{"compound": "Ti3TcRh2", "space_group": "P-3m1", "method": "r²SCAN", "cell volume per atom [A^3/atom]": 14.6}
{"compound": "K3BaNb4O12", "space_group": "Im-3m", "method": "r²SCAN+rVV10", "modulus of rigidity [GPa]": 123, "tensile modulus [GPa]": 306}
{"compound": "K₂La₂O(BO₃)₂", "space_group": "P2₁/c, No. 14", "method": "r²SCAN", "modulus of rigidity [GPa]": 37, "tensile modulus [GPa]": 96}
{"compound": "KAg₃TeSe", "space_group": "P-1, No. 2", "method": "r²SCAN+rVV10", "modulus of rigidity [GPa]": 10, "tensile modulus [GPa]": 27}
{"compound": "post-perovskite CaPtO₃", "system": "element: Ca", "method": "r²SCAN, harmonic", "square root of the one-axis MSD of calcium atoms at 298 K calculated with the r²SCAN functional [Å]": 0.073}
{"compound": "LiCaAl₃N₄ (100)", "space_group": "I4₁/a, No. 88", "method": "r²SCAN", "IP [eV]": 2.68}
{"compound": "Fe₂Ge (30-32)", "space_group": "P-62m, No. 189", "method": "r²SCAN", "specific surface energy [J/m^2]": 1.30}
{"compound": "V₂AlB₆", "space_group": "P6/mmm, No. 191", "method": "PBEsol", "net magnetic moment μ [μB/atom]": 0.00}